{"compound": "Tl3AgTe2", "space_group": "No. 14", "system": "(110) face", "method": "r2SCAN+rVV10", "ionization energy [eV]": 4.46}
{"compound": "Na2CdGeS4", "space_group": "No. 82", "system": "(100) face", "method": "r²SCAN", "ionization energy [eV]": 6.04}